mu-Nb$_7$Fe$_6$ by GGA-PBEsol → density 8.944 g/cm³, mean distance to the nearest neighbour 2.528 Å, lattice constant a 4.909 Å, lattice constant c 26.30 Å, mean distance from the Nb site to its first shell of neighbours 2.828 Å
YP (yttrium phosphide) [Fm-3m] by GGA-PBEsol → density 4.529 g/cm³, mean distance to the nearest neighbour 2.801 Å, lattice constant a 5.602 Å, mean distance from the P site to its 6 nearest neighbours 2.801 Å [measured: density = 4.32 g/cm³ (X-ray), a = 5.661 Å (NaCl type)]
HfWN$_2$ (hafnium tungsten nitride) [P-3m1] by r²SCAN → density 14.92 g/cm³, mean distance to the nearest neighbour 2.223 Å, lattice constant a 2.928 Å, lattice constant c 5.851 Å, mean distance from the W site to its 6 nearest neighbours 2.211 Å
intermetallic Pt$_2$Ga$_3$ [P-3m1] by GGA-PBEsol → density 12.23 g/cm³, mean distance to the nearest neighbour 2.523 Å, lattice constant a 4.243 Å, lattice constant c 5.218 Å, mean distance from the Ga site to its first shell of neighbours 2.771 Å [measured: a = 4.23, c = 5.18 Å (Ni2Al3 type, X-ray diffraction)]
WSi$_3$O$_8$ [C2] by GGA-PBEsol (remark: doubtful: a missing or small moment may come from starting with too little spin, or none) → density 3.342 g/cm³, mean distance to the nearest neighbour 1.644 Å, lattice constant a 7.904 Å, lattice constant b 6.240 Å, lattice constant c 7.984 Å, β of the conventional cell 91.31 °
TaNbSb2 [Cm] by GGA-PBEsol → density 10.39 g/cm³, mean distance to the nearest neighbour 2.771 Å, lattice constant a 12.63 Å, lattice constant b 3.690 Å, lattice constant c 7.424 Å, β of the conventional cell 107.1 °
ordered Sc$_{0.25}$Ga$_{0.5}$Al$_{0.25}$N [P-42m] by GGA-PBEsol → density 4.689 g/cm³, mean distance to the nearest neighbour 1.942 Å, lattice constant a 4.579 Å, lattice constant c 4.516 Å, mean distance from the Sc site to its 4 nearest neighbours 2.052 Å
PaIr3 [Pm-3m], +1.2% biaxial strain in the (001) plane by r²SCAN → density 19.73 g/cm³, mean distance to the nearest neighbour 2.876 Å, shortest distance from Pa to its first shell of neighbours 2.876 Å, longest distance from Pa to its first shell of neighbours 2.908 Å, strain normal to the (001) plane -1.038 %
Pd$_7$Ge$_2$Si$_2$ [P3m1] by GGA-PBEsol → density 9.207 g/cm³, mean distance to the nearest neighbour 2.457 Å, lattice constant a 3.990 Å, lattice constant c 12.38 Å, mean distance from the Pd site to its first shell of neighbours 2.827 Å
NaAuC$_2$N$_2$ [R-3] by r²SCAN → density 4.357 g/cm³, mean distance to the nearest neighbour 1.524 Å, lattice constant a 6.496 Å, lattice constant c 25.53 Å, mean distance from the Na site to its 6 nearest neighbours 2.529 Å
LuYTa$_2$O$_8$ (lutetium yttrium tantalum oxide) [C2] by GGA-PBEsol → density 8.773 g/cm³, mean distance to the nearest neighbour 1.958 Å, lattice constant a 6.908 Å, lattice constant b 10.84 Å, lattice constant c 5.025 Å, β of the conventional cell 130.7 °
hcp Y [P6$_3$/mmc] by GGA-PBEsol → density 4.731 g/cm³, mean distance to the nearest neighbour 3.476 Å, lattice constant a 3.595 Å, lattice constant c 5.575 Å, mean distance from the Y site to its 12 nearest neighbours 3.536 Å [measured: density = 4.472 g/cm³ (hcp), a = 3.67 Å (hexagonal)]
rock-salt YbSe [Fm-3m], +2% biaxial strain in the (001) plane by GGA-PBEsol → density 8.303 g/cm³, strain normal to the (001) plane -0.405 %
spinel CdCr$_2$S$_4$, alternating spin-up and spin-down (001) planes by GGA-PBEsol → density 4.400 g/cm³, mean distance to the nearest neighbour 2.398 Å [measured: CdCr2S4 (spinel, Fd-3m): density = 4.26 g/cm³ (X-ray)]
TiNbCrN$_3$ (titanium niobium chromium nitride) [P-3m1], P-3m1 ordered phase, 33% dissimilar pairs by GGA-PBEsol → density 6.916 g/cm³, mean distance to the nearest neighbour 2.087 Å, lattice constant a 3.011 Å, lattice constant c 14.36 Å
CrS$_2$ (chromium sulfide) [Fd-3m] by GGA-PBEsol → density 3.829 g/cm³, mean distance to the nearest neighbour 2.322 Å, lattice constant a 9.306 Å, mean distance from the Cr site to its 6 nearest neighbours 2.322 Å